Computed values

| formula | case | theory | isotropic hyperfine parameter A_iso of ¹⁴N [MHz] | dipolar hyperfine coupling T of ¹⁴N (A∥ = A_iso + 2T) [MHz] | ¹⁴N nuclear quadrupole coupling constant [MHz] | asymmetry parameter of the electric-field-gradient (EFG) tensor | N↑ − N↓ in the atom's Voronoi cell [electrons] | p-orbital spin population in the atom's PAW sphere [electrons] |
|---|---|---|---|---|---|---|---|---|
| beta-Si3N4 | titanium in an interstitial position (Ti_i), charge +2, spin 1, about S6 symmetry, nucleus: N with 3 Si at 1.73 to 1.75 Å, 3.25 Å from the atom with the most spin, mean of 6 alike | DFT-HSE06 | 0.65 | 0.32 | -2.21 | 0.12 | 0.010 | 0.004 |